* one Co atom on defect-free freestanding single-layer 1H-MoTe2: HSE06+rVV10 on r²SCAN+rVV10 geometries (remark: the same calculation in r2SCAN+rVV10 missed its lab check) binding energy (at its deepest site, against the free atom, positive if bound) 2.48 eV, energy relative to the free atom (at the transition state for passing through) 0.05 eV
* dissociation of SiH2N(C(CH3)(NCH3))(CH3)* into SiHN(C(CH3)(NCH3))(CH3)* and H* on Si-terminated CoSi2(111): harmonic transition-state theory on RPBE//rev-vdW-DF2 log10 of the forward rate constant in s⁻¹ (200 °C) 7.9, log10 of the forward rate constant in s⁻¹ (300 °C) 8.7, log10 of the forward rate constant in s⁻¹ (400 °C) 9.2, log10 of the backward rate constant in s⁻¹ (300 °C, per site at unit coverages) 7.8